## C5N3Ti16 (space group Cm, monoclinic)
r2SCAN results
bulk modulus: 166 GPa

## Rh2SnZn (space group Fm-3m, cubic)
r2SCAN results
bulk modulus: 192 GPa

## Mg5Ga4 (space group C2/m)
r2SCAN results
bulk modulus: 53 GPa

## Au2PdSr6 (space group Pnnm, orthorhombic)
r2SCAN results
bulk modulus: 22 GPa

## Au3Hf5 (space group P4/mmm, tetragonal)
r2SCAN results
bulk modulus: 145 GPa

## La3RhSe2 (space group I4/mmm, tetragonal)
r²SCAN+rVV10 results
bulk modulus: 69 GPa

## Zn8TeSe7 (space group F-43m)
r2SCAN results
bulk modulus: 63 GPa

## CdS3Zn2 (space group Cc, monoclinic)
r2SCAN results
bulk modulus: 72 GPa